- [Ru(CH₄N₂O)(H₂O)₅]³⁺(aq), octahedral, doublet, ligand bound by 1 carbonyl O; ligand, in any protonation state: urea: ωB97M-V/SMD//B3LYP-D4 with no outer waters ε_HOMO -10.421 eV, lowest virtual orbital energy ε_L (possibly a diffuse state) -1.691 eV, implicit solvation energy -1822.9 kJ/mol, electric dipole moment μ (centre-of-mass origin) 5.93 D
- ferroelectric orthorhombic (Pca2_1) Hf₀.₅Zr₀.₅O₂(111) sandwiched between short-circuited Rh(111) electrodes, 6 cation planes thick, ordered alloy, fcc Rh strained to fit the film, abrupt single-domain model, polarization counted from cubic fluorite, polarized from bottom to top, with one O vacancy in the outermost layer at the bottom interface, one per 45 Å², neutral cell: LDA on r²SCAN+rVV10 geometries (remark: not checked against measurements) defect formation energy of the vacancy (chemical potential from O₂ at 0 K, no correction applied) 3.19 eV
- α-Al₂O₃, Ir substituting for Al (IrAl), total spin moment of 1 μB in the -3 charge state and 0 μB in the -4 charge state: r²SCAN + one-dimensional multiphonon theory with HSE06 coupling (remark: one charge is never the lowest (negative U); an unsure charge correction; one vibration describes it poorly; the repulsion is overstated; such values missed their lab check badly, and real capture can be far faster) electron trapping cross-section at room temperature, direct multiphonon mechanism, trap charge -3 before capture 5.4e-19 cm²
- CaF₂ [Fm-3m], fluorite structure, (111)[11-2] shear, other stress components relaxed: r2SCAN meta-GGA deformation energy (1.4% strain in shear) 0.4 meV atom⁻¹, deformation energy (3.5% strain in shear) 2.6 meV atom⁻¹, deformation energy (7% strain in shear) 10.1 meV atom⁻¹, deformation energy (10.5% strain in shear) 22.6 meV atom⁻¹, deformation energy (14% strain in shear) 39.7 meV atom⁻¹
- gaseous Pt(OH)2, name: dihydroxoplatinum: ωB97M-V//ωB97X-D3(BJ) (remark: not checked against measurements) vertical detachment energy of the anion 2.63 eV
- shorted PbTiO₃-based FeCAP (P4mm phase, (001) orientation) with Pt(001) electrodes, 17 cation planes thick, ending in TiO2, fcc Pt strained to fit the film, abrupt single-domain model, with Zr in place of all the outermost cations at its top interface, polarized toward the top interface: TASK on r²SCAN+rVV10 geometries (remark: the same calculation in HSE06 missed its lab check; a band edge is near the Fermi level in r2SCAN+rVV10, so carriers may spill into the film) electron SBH at the interface on the tail side of the polarization vector 1.33 eV, conduction-band offset from the electrode Fermi level (P toward the interface) 2.06 eV, hole barrier Φ_h at the interface with negative bound polarization charge 1.25 eV, hole injection barrier at the electrode to which the polarization points 0.51 eV
- amorphous phase of In-Ga-Zn-O with 2:2:1 cation stoichiometry, In atom (bonded to 6 O; 3.91 Å from the defect) at interstitial H (charge +1; as a hydroxyl; nearest metals Ga at 2.4 Å, Zn at 2.5 Å, Ga at 2.5 Å, Ga at 2.8 Å and In at 2.9 Å): HSE06 on r²SCAN geometries (remark: such values missed their lab check, which had only other elements; a learned potential made the glass; includes a lasting rearrangement of the glass; the sign means little, as η is near 1) quadrupole coupling constant C_Q of ¹¹⁵In -126 MHz
- ordered Hf₀.₅Zr₀.₅O₂ [Pc], H in an interstitial position (Hᵢ), polar orthorhombic phase, Hf and Zr in alternate (001) planes, charge +1, atom: Zr with 7 O at 2.02 to 2.32 Å, 4.3 Å from the defect: PBEsol ΔSCF on r²SCAN geometries (remark: such values missed their lab check, which had only other elements) E_B(Zr 3d) − E_B(Zr 3d, perfect crystal) 0.18 eV
- the gas-phase dissociative ionization e⁻ + MgH(NEtMe) → MgH⁺ + NEtMe + 2 e⁻: r²SCAN-D4//ωB97X-D3(BJ) (remark: not checked against measurements) 0 K thermochemical threshold energy 9.80 eV
- H/Si(001)-(2×1) surface, reaction Ga(CH3)3(g) + H* → Ga(CH3)2* + CH4(g) (exchange with a surface group; the two bonds swap partners) at a surface Si atom, in-plane supercell area of 2.36 nm²: r²SCAN+rVV10 (remark: its k-points omit Γ, so the gap may be too wide) highest occupied orbital energy E_HOMO of the unreacted slab (vacuum level at zero) -5.38 eV, E_LUMO of the slab vs. vacuum (before the step) -3.40 eV, E_HOMO − E_vac of the slab after the reaction step with any gaseous product removed -5.24 eV
- LiAl₃ [Pm-3m], Al-on-Li antisite defect (AlLi): RPBE + dilute-defect thermodynamics (remark: not checked against measurements; defects are too plentiful for the dilute model) low-T effective defect formation energy, E_f^eff, for the on-stoichiometry crystal 0.23 eV
- Re(0001) with 1.0 F per nm² on its terrace, etch step *ReF3 + *F → ReF4(g) (the Re is an adatom, and takes F from the terrace), 1.05 nm² cell: rev-vdW-DF2//r²SCAN+rVV10 (remark: not checked against measurements; a higher saddle may lie on the way; the open-shell product is less sure) overall barrier including desorption (largest rise from any state to a later one) 4.23 eV
- gallium zinc oxide (amorphous, 2 Ga per 1 Zn), Ga atom (neighbours O at 1.82, 1.85, 1.86 and 1.89 Å; nearest metal Ga at 3.03 Å; 4.31 Å from the defect) at an O vacancy (charge +1; the missing O was bonded to 2 Ga and 1 Zn; nearest metals Zn at 1.6 Å, Ga at 1.7 Å, Ga at 3.1 Å, Ga at 3.3 Å and Ga at 3.3 Å): HSE06 on r²SCAN geometries (remark: a learned potential made the glass; this form is never the stable one in HSE06) atomic s spin population ρ_s in the PAW sphere 0.006 electrons, p component of the local spin magnetization in the PAW sphere 0.006 electrons, d-projected spin population within the atomic PAW sphere 0.001 electrons
- clean NiAl(110) surface, N atom (in C6H18N3Si; bonded to 2 C and Si) of reacted SiH(NMe2)3 (split into C6H18N3Si (on Al and Ni) and H (on Ni)), surface concentration Γ = 1.08 nm⁻²: RPBE ΔSCF on r²SCAN+rVV10 geometries (remark: its lab check passed, but had no case like this; other products may be lower; the hole is probably overscreened in this small cell) N 1s binding energy (referenced to the Fermi level, calibrated to one measured line) 398.83 eV
- amorphous InGaZnO4, nearest metal to an H on metal at an O vacancy holding one H (charge -1; with two electrons trapped on metals): r²SCAN ΔSCF (remark: not checked against measurements; a learned potential made the glass; some sites may ionize in a larger cell; some sites include a lasting rearrangement of the glass; most sites are probably less stable than at charge +1) Zn 2p ΔBE spread (1σ over the 15 selected sites that are Zn) 0.19 eV
- CpH adsorbed on bare RuAl(110), coverage 1.00 per nm², intact: vdW-DF2 (remark: the same calculation in r2SCAN+rVV10 missed its lab check) adsorption energy, defined as E(adsorbate/surface) − E(surface) − E(free adsorbate) -0.78 eV
- substitutional Mo at a top-layer Si site of the Si-terminated ZrSi₂(021) surface, axes c < a < b: rev-vdW-DF2 (remark: this method missed its lab check on pure metals) Mo-for-Si substitution energy vs. solid molybdenum and silicon 2.73 eV, E_segr from a like site at 5.6 Å depth to this site (negative if exothermic) 0.66 eV
- rutile TiO₂ [P4₂/mnm], Pt substituting for Ti (PtTi): r²SCAN with HSE06 band edges (remark: a charge may not be stable; such peaks were too low in GaN) PL band maximum ħω_max for radiative capture of a CBM electron in charge state +1 2.09 eV
- Ir(CO)₃(a) + AlH₃Cl(a) → IrH(CO)₃(a) + AlH₂Cl(a) on an Ir(111) surface: harmonic transition-state theory on RPBE//rev-vdW-DF2 (remark: a bond is so stretched that an adsorbate may be little more than its pieces; an earlier saddle may be higher) lg(k_f/s⁻¹) at 200 °C, site-normalised, unit coverages 8.8, lg(k_f/s⁻¹) at 300 °C, site-normalised, unit coverages 9.5, lg(k_f/s⁻¹) at 400 °C, site-normalised, unit coverages 10.1, 300 °C reverse rate constant per site at unit coverages, log10(k/s⁻¹) 11.2
- two-atom system of uncharged V and Nb in free space, pair energy minus the sum of the isolated-atom energies, lowest state found: scalar-relativistic Hartree-Fock (remark: not checked against measurements) interatomic potential at 0.6 Å 905.5 eV, interatomic potential at 0.7 Å 531.6 eV, interatomic potential at 0.8 Å 305.3 eV, interatomic potential at 0.9 Å 179.5 eV, interatomic potential at 1 Å 108.2 eV, interatomic potential at 1.1 Å 66.92 eV
- loss of one O atom from adsorbed HCOO to the W(110) surface, leaving HCO* and O*: rev-vdW-DF2 (remark: the saddle has no imaginary mode on a rigid slab; the saddle is mainly another motion than the bond's breaking) d(C–O) at the transition state for the bond being cleaved 1.50 Å, net atomic Bader charges summed over the adsorbate in the transition state -1.46 e, ZPVE correction to the forward barrier height -0.03 eV
- hydroxylated (-111) surface of monoclinic HfO₂ with 2.3 terminal OH/nm² and 2.3 bridging OH/nm², band of the Hf-O stretch of OH bonded to Hf (mixed with the motion of the slab's own bonds; torsion of OH bonded to Hf; one mode per cell) at the reacting site before the step O-H* + HfCl4 → O-HfCl3* + HCl, in-plane cell area of 1.3 nm²: r²SCAN+rVV10 average bond length for the stretching mode 2.037 Å, longitudinal Cartesian force constant between the bonded atoms 12.6 eV/Å²
- interfacial Mn in the Rh(111)/Si₃N₄(0001) coincidence interface (beta polymorph of Si₃N₄), 1.56 nm² of interface per solute atom, surface cell ratio 25:3, relative rotation 30°, residual Si₃N₄ strain 2% / 2%: DFT (PBEsol) (remark: the same calculation in r2SCAN missed its lab check; an idealized interface, with no sites tried inside the Si3N4) Rice-Wang change in cleavage work per impurity atom (negative when embrittling), impurity left on the Rh side of the cleaved interface 0.18 eV
- amorphous Si₂N₂O functionalized with NH₂ at 1.7/nm², OH at 3.4/nm² and NH at 3.4/nm², HfCl4 adsorbed on a full inhibitor layer of (dimethylamino)trimethylsilane (bound by SiMe3(NMe2) + H* → SiC3H9* + C2H7N; 2.5 per nm²), A = 1.18 nm² per cell: r²SCAN+rVV10 (remark: one patch of a glass that a learned potential made; the slab has a lower form) shortest chlorine–hydrogen distance, from the molecule to the surface 2.55 Å, shortest hafnium–nitrogen distance, from the molecule to the surface 2.33 Å, precursor Hf height above the top non-hydrogen atom of the undisturbed layer -1.1 Å, q_Bader of the adsorbed molecule -0.07 e
- rutile GeO2 [P42/mnm], F migration by the vacancy mechanism, path: the lowest for long-range travel along one line, on O's site, paired with a vacancy of O, charge +3: HSE06 hybrid DFT (remark: the pair may not be bound; a rival form or path lies close; not checked against measurements) pressure derivative of the migration barrier, dE_m/dP 2.1 Å^3, dE_m/dε for in-plane biaxial strain, (001) plane (ε > 0 in tension) 36 meV/%, lower limit over orientations of the slope of hopping barrier versus tensile strain, uniaxial loading along [100] -14 meV/%, (∂E_m/∂ε)_max over orientations, uniaxial stress along [100], tension positive 34 meV/%
- the gas-phase reaction HfF2 → HfF + F: ωB97M(2)//PBE0-D3(BJ) (remark: not checked against measurements; spin-orbit coupling is treated only roughly) bond dissociation enthalpy, ΔH_298 656.1 kJ/mol
- an N dangling bond (backed by two Si) with added H near the interface of Si2N2O on Si(001), 0.4 Å into the amorphous Si2N2O from interface 1: r2SCAN meta-GGA (remark: one site in one model; this method missed its lab check) bond length N-H (q = 0) 1.016 Å, harmonic N-H stretching-mode wavenumber (q = 0) 3451 cm⁻¹, anharmonic N–H stretch-mode frequency at charge state 0 3281 cm⁻¹, harmonic N–D stretching frequency, charge state 0 2522 cm⁻¹, anharmonic N-D stretch wavenumber at charge state 0 2431 cm⁻¹
- dissociative electron attachment to gas-phase Sb(SiH₃)₂ producing Sb(SiH₃)⁻ and SiH₃: ωB97M-V//ωB97X-D3(BJ) (remark: not checked against measurements) 0 K thermochemical threshold energy 0.73 eV
- indium gallium oxide (amorphous, 3 In per 1 Ga), O atom (bonded to 3 In at 2.07 to 2.15 Å), sample 4, generated by quenching, no defect introduced: r²SCAN with semicore states (remark: such values missed their lab check; a learned potential made the glass) ¹⁷O quadrupole coupling C_Q (eQV_zz/h) 4.98 MHz
- SiO2 on Si(001) (model 3), Si atom (bonded to 2 O at 1.65 Å and 2 Si at 2.31 to 2.37 Å; 0.6 Å into the amorphous SiO2 from the interface) in a stack: r²SCAN ΔSCF on HSE06 geometries (remark: atoms' shifts narrowly missed their lab check; one small model of the interface; the frozen core made Si's shifts 12% too large in test molecules; includes this model's interface dipole) Si 2p binding energy shift relative to the average inside the Si layer 1.85 eV
- gaseous ReI, name: rhenium monoiodide: B2GP-PLYP-D3(BJ)//ωB97X-D3(BJ) (remark: not checked against measurements; a ground state's spin is unsure) vertical ionization energy 7.51 eV, adiabatic ionization energy 7.37 eV, EA (adiabatic) 1.99 eV
- cubic BN, Ta substituting for B (TaB), neutral defect with 2 unpaired electrons: PBEsol (partly with r²SCAN force constants) + T-matrix and Boltzmann transport (remark: the same calculation in r2SCAN missed its lab check; leaves out scattering by the defect's spin or reorientation; rough, as a distortion around the defect is nearly unstable; the force constants are rough) lattice contribution to the thermal conductivity at room temperature with 1 × 10¹⁷ defects per cm³ 866 W/m·K, k_L (300 K, defect conc. 1e18 cm⁻³) 846 W/m·K, phonon contribution to the thermal conductivity at room temperature with 1 × 10¹⁹ defects per cm³ 702 W/m·K, lattice thermal conductivity at room temperature for a defect concentration of 1 × 10²⁰ cm⁻³ 313 W/m·K, lattice thermal conductivity κ_L (300 K, 1e21 defects/cm³) 63.2 W/m·K